First-principles data

vdW-DF2 gives Cd5Se2Te3 (space group Imm2) a computed E_gap of 0.22 eV. When CdSe0.4Te0.6 (alloy) is measured, the band gap is 1.32 eV (minimum of gap versus composition). HSE06 hybrid DFT predicts that NiRh7Pd2 (space group C2) (remark: doubtful: the cell isn't fully relaxed) has a magnetic moment per atom of 1.16 μ_B/atom. rev-vdW-DF2 gives Ge6TeSe3S2 (space group P1) a formation energy per atom of -0.32 eV/atom. DFT (PBEsol) predicts that the (100) surface of Rb2KTcO4 (space group I-4) (12.7 Å film) has an IP of 2.78 eV. r2SCAN meta-GGA gives neutral Au on the Mg site in Mg4AuCu (space group I422) (48-atom cell) an avg. 1NN radial relaxation around the defect (+ outward, − inward) of -0.037 Å and a maximum atomic displacement in the host lattice of 0.206 Å. HSE06 hybrid DFT gives Sr2ScIr4Ge3 (space group P-4m2) a near-Fermi-level density of states (DOS, window half-width ≈ 0.4 eV) of 0.351 states/eV per atom. DFT-LDA predicts that a neutral Y-on-Pd antisite (3-fold site) in Y2Pd6P3 (space group P31m) (33-atom cell, from the pure elements) (remark: doubtful: it includes the strain energy of another functional's geometry) has a formation energy E_f of -0.33 eV. mBEEF gives Ta3AsP2 (space group P-6m2) a near-Fermi-level density of states (DOS, window half-width ≈ 0.2 eV) of 0.160 states/eV per atom. HSE06 hybrid DFT predicts that a neutral vacant Ge site (site 2 of 2) in TiGe3O8 (space group P2/m) (48-atom cell) has an avg. 1NN radial relaxation around the defect (+ outward, − inward) of 0.096 Å and a maximum atomic displacement in the host lattice of 0.125 Å. r2SCAN meta-GGA gives Ca2Ni6CuAg3 (space group Imm2) a formation energy per atom of 0.01 eV/atom. DFT-LDA gives Se incorporated on the S sublattice (site 6 of 8) in HfSn2PtS8 (space group P3m1) (1 in 24) an energy of substitution of 0.35 eV. rev-vdW-DF2 gives Hf3Ru2Ir(110) (space group P4/mmm) (9.2 Å film) (remark: doubtful: it includes the strain energy of another functional's geometry) a surface energy σ of 2.23 J/m2.